With GGA-PBEsol, we obtain for MgSe (Cm) a ⟨ε∞⟩ of 4.757 and a long-wavelength index of refraction (isotropic average) of 2.181. Measurements on MgSe (rock salt, Fm-3m) find a refractive index of 2.44 (at 589 nm). Measurements on MgSe (rock-salt, Fm-3m) find an electronic permittivity of 5.95.

With HSEsol, we obtain for ZnAgCaSi2 (I-4m2, #119) (+3% equibiaxial strain in (001)) a density of electronic states g(E) within roughly 0.2 eV on either side of the Fermi level of 0.167 states/eV per atom and a half-trace of the in-plane stress tensor (compression negative) of 4.255 GPa.

Calculations on Cu4PdSb (F-43m, #216) (+3.38% [001]/[110] shear strain) with r2SCAN+SOC yield a density of electronic states g(E) within roughly 0.2 eV on either side of the Fermi level of 0.389 states/eV per atom, an energy relative to the unstrained structure of 2.207 meV atom⁻¹ and a shear stress τ of 1.536 GPa.

Calculations on ZnPd2Ba (R-3m, #166) with HSE (remark: without LO-TO splitting) yield a top zone-centre optical mode of 183 1/cm.